Computed values

## CuNiPt [P4/nmm]
DFT (r2SCAN) results
average net Bader charge per Ni atom: 0.23 e
average net Bader charge per Pt atom: -0.43 e
average net Bader charge per Cu atom: 0.20 e

## IrRhScZr [F-43m]
DFT (r2SCAN) results
average net Bader charge per Sc atom: 1.61 e
average net Bader charge per Zr atom: 1.69 e
average net Bader charge per Rh atom: -1.30 e
average net Bader charge per Ir atom: -1.99 e

## C<sub>6</sub>H<sub>20</sub>Cl<sub>2</sub>N<sub>4</sub>O<sub>4</sub>S [C2/c]
r2SCAN+rVV10 results
average net Bader charge per C atom: 0.26 e
average net Bader charge per H atom: 0.19 e
average net Bader charge per O atom: -1.44 e
average net Bader charge per N atom: -0.75 e
average net Bader charge per S atom: 4.04 e
average net Bader charge per Cl atom: -0.27 e

## Ni<sub>6</sub>PZn [R-3m]
DFT (r2SCAN) results
average net Bader charge per Ni atom: -0.01 e
average net Bader charge per Zn atom: 0.34 e
average net Bader charge per P atom: -0.31 e